Computed values

HSE06 gives Li on Al's site next to Si on Al's site in wurtzite AlN (P63mc) (charge 0, spin 1/2, about C1 symmetry, nucleus: Li with 4 N at 1.93 to 2.36 Å, part of the defect, 2.36 Å from the atom with the most spin) a ⁷Li isotropic hyperfine coupling constant of -7.30 MHz, an anisotropic ⁷Li hyperfine constant b (A∥ = a + 2b) of 2.65 MHz, an e²qQ/h for ⁷Li of -0.39 MHz, an asymmetry parameter of the electric-field-gradient (EFG) tensor of 0.21, a Voronoi atomic spin population ρ of 0.020 electrons and a site-projected net spin of s character (PAW sphere) of -0.001 electrons. HSE06 gives a pair made of a Li interstitial and Au on a lattice site in Si-I (charge +1, spin 3/2, about C3v symmetry, nucleus: Li with 9 Si at 2.45 to 2.77 Å and 1 Au at 2.47 Å, part of the defect, 2.47 Å from the atom with the most spin) (remark: the ground state is unsure) a ⁷Li isotropic hyperfine coupling constant of 4.89 MHz, an anisotropic ⁷Li hyperfine constant b (A∥ = a + 2b) of 0.51 MHz, an e²qQ/h for ⁷Li of 0.09 MHz, a Voronoi atomic spin population ρ of 0.073 electrons, a site-projected net spin of s character (PAW sphere) of 0.002 electrons and a local p-channel spin population (PAW-sphere projection) of 0.004 electrons.